DFT results

We ran r2SCAN+rVV10 on Ir(111) slab, initially bare, with F surface coverage of 3.9 atoms per square nanometre (surface area of 0.76 nm² per cell) and found that its mean Bader charge (added F bonded to 1 Ir) is -0.55 e and its mean F-Ir bond length (added F bonded to 1 Ir) is 1.918 Å. When SiI4 adsorbed on Si-terminated ZrSi2(021) (axes c < a < b) is calculated with rev-vdW-DF2 (remark: this method missed its lab check on binding energies; some starts fell apart, so it may be short-lived), the harmonic free energy of adsorption at 10 Pa (200 °C) is -0.33 eV, the harmonic free energy of adsorption at 10 Pa (300 °C) is -0.07 eV and the harmonic free energy of adsorption at 10 Pa (400 °C) is 0.19 eV. When the initial uptake of HfI4 after the inhibitor 3-hexyne (100 Pa; a layer with a one-molecule gap in each cell wherever it stays) on uncovered W(110) vs. NH2/NH-terminated amorphous Si3N4 (4.3 and 4.3 per nm² respectively) (precursor partial pressure 10 Pa) is calculated with transition-state theory on optB88-vdW//r2SCAN+rVV10 (no better than guessing on published processes) (remark: r2SCAN+rVV10 missed its lab check on sticking probabilities; first steps on ideal surfaces, not a film's selectivity; one patch of a glass that a learned potential made; the limits are for a further step that takes 1 s or no time; the slab has a lower form; this approach missed its lab check on selectivity; uptake on Si3N4 may be too high; uptake on W(110) may be too high), the lower limit of log10 of the uptake rate on W(110) over that on Si3N4 (350 °C) is -3.2 and the upper limit of log10 of the uptake rate on W(110) over that on Si3N4 (350 °C) is 0.0. We ran RPBE//rev-vdW-DF2 on CHCC(a) → CH(a) + C2(a) at the Si-terminated NbSi2(10-12) surface (remark: not checked against measurements; the surface itself rearranges) and found that its reaction energy (each species adsorbed separately) is 0.40 eV.